First-principles data

When rhombohedral NaNCO [R3m, No. 160] is calculated with SCAN, the electron band mass is 0.62 m_e.

When zinc-blende BP [F-43m] is calculated with PBEsol, the electron band mass is 0.31 m_e. Experimentally, it has an electron mass of 0.67 m_e (zincblende, 300 K).

When B3 beryllium sulfide (at 3 GPa) is calculated with PBEsol, the electron band mass is 0.35 m_e.

When tetragonal B₂AlAs₃ [I4̄m2, No. 119] is calculated with PBEsol, the electron band mass is 0.33 m_e.

We ran PBEsol on zinc-blende AlP [F-43m] (+1% biaxial strain in the (001) plane, other dimensions held) (remark: doubtful: the result may have an error that comes from the set-up or the analysis) and found that its electron band mass is 0.33 m_e.

When tetragonal KCuTe [P4/nmm, No. 129] is calculated with r²SCAN+D3(BJ), the electron band mass is 0.32 m_e.

When GaAl3Sb4 [P-4m2] is calculated with GLLB-SC (remark: doubtful), the electron band mass is 0.16 m_e.

When rhombohedral Sc₂InYN₄ [R3̄m, No. 166] is calculated with PBEsol, the electron band mass is 0.39 m_e.

When tetragonal Ga₂AlP₂As [I4̄m2, No. 119] is calculated with WC (remark: doubtful), the electron band mass is 0.13 m_e.

We ran PBEsol on trigonal AlBNP [P3m1, No. 156] (+1% [112̄0] uniaxial strain, lateral dimensions fixed) (remark: doubtful) and found that its electron band mass is 0.42 m_e.

When KLiBr2 [P4/mmm] is calculated with PBE, the electron band mass is 0.40 m_e.

We ran r²SCAN+D3(BJ) on BN [F-43m] and found that its electron band mass is 0.37 m_e.

When cubic barium chloride (at 6 GPa) is calculated with PBEsol+D3 (remark: doubtful), the electron band mass is 1.25 m_e.

When rock salt sodium iodide is calculated with LDA, the electron band mass is 0.25 m_e.

We ran PBEsol on cubic Cu₄I₃Br [P4̄3m, No. 215] and found that its electron band mass is 0.14 m_e.

When anatase titanium dioxide (at 5 GPa) is calculated with LDA, the electron band mass is 0.49 m_e. Measurements on TiO2 (anatase, I41/amd) at ambient pressure find an electron mass of 1 m_e (smallest effective mass, slightly oxygen-deficient).